Calculated properties

Task: estimate the DFT-LDA result for perovskite CaTiO3 with 6 Pb for Ca in 8 formula units (one quasi-random cell, stress-free) (remark: not checked against measurements; functionals give different forms of the perovskite cell).
Answer: energy relative to 0.25 perovskite CaTiO3 + 0.75 perovskite PbTiO3 76.9 meV per formula unit